Simulation summary

hybrid DFT (HSE06) gives B on Ge's site in alpha-quartz GeO2 (P3121) (remark: not checked against measurements) a ZPL energy for electron capture by the 0 charge state of 3.72 eV, a Franck-Condon shift d_FC for capture of an electron by a center of charge 0 of 2.25 eV, an average phonon energy ⟨ħω⟩ for electron trapping at a defect of charge 0 of 50 meV, a Huang–Rhys factor (lower bound) for electron capture in the 0 charge state of 45.3, a configuration-coordinate crossing-point barrier for electron capture by the 0 charge state of 0.24 eV and a peak photon energy emitted if electron capture by the 0 charge state is radiative of 1.47 eV. r2SCAN with HSE06 band edges predicts that a substitutional Gd impurity at the C site in 4H-silicon carbide (Wyckoff 2a site, 4-fold coordinated by Si, mean neighbour distance 1.89 Å) (remark: a charge may not be stable; this method missed its lab check on levels) has a ZPL for capture of a valence-band hole (initial charge state -1) of 2.61 eV, a Franck-Condon shift d_FC for capture of a hole by a center of charge -1 of 0.23 eV, an average phonon energy for hole capture in charge state -1 of 76 meV, a HR factor S, lower limit (h⁺ capture, charge state -1) of 3.0, a classical NMP hole-capture barrier (initial charge state -1) of 6.24 eV and an emission FWHM at 300 K for hole capture in charge state -1 of 0.33 eV.